Simulation summary

DFT (PBEsol) run on TbB6 [Pm-3m] finished: spin polarisation near the Fermi level = -90.39 %, largest spin moment on one atom = 5.603 μB
DFT (PBEsol) run on SrCu2O3 [Cmmm], ruthenium-on-copper substitution, site fraction 1/12 finished: spin polarisation near the Fermi level = -6.11 %
SOGGA11 run on MnFePt2Ni12 [P4/mmm], neutral interstitial hydrogen atom, supercell size: 32 atoms (remark: doubtful: the average over energy may be far from the value at the Fermi level itself, and can even change the other way) finished: spin polarisation near the Fermi level = -27.91 %
r2SCAN meta-GGA run on La6AlCrO2 [Fm-3m] finished: spin polarisation near the Fermi level = -1.65 %, shear modulus (Hill average) = 33.31 GPa, transverse speed of sound in a polycrystal = 2.343 km/s, elastic Debye temperature = 262.9 K
r2SCAN+rVV10 run on MnRu4FeGa2 [P4/mmm], zinc-on-gallium substitution (site 1 of 2), site fraction 1/8 (remark: doubtful: the average over energy may be far from the value at the Fermi level itself, and can even change the other way) finished: spin polarisation near the Fermi level = 59.64 %
DFT (PBEsol) run on Heusler VCo2Ga, iridium-on-cobalt substitution, doped with 6.25% iridium finished: spin polarisation near the Fermi level = 37.96 %, net spin moment of the cell = 15.93 μB, largest spin moment on one atom = 0.976 μB
r2SCAN meta-GGA run on SrTi4O8 [R-3m], manganese-on-titanium substitution (site 1 of 2), site fraction 1/8 (remark: doubtful) finished: spin polarisation near the Fermi level = 46.06 %
rMS-RPBEl run on KPrS2 [R-3m] finished: spin polarisation near the Fermi level = 100 %, largest spin moment on one atom = 1.934 μB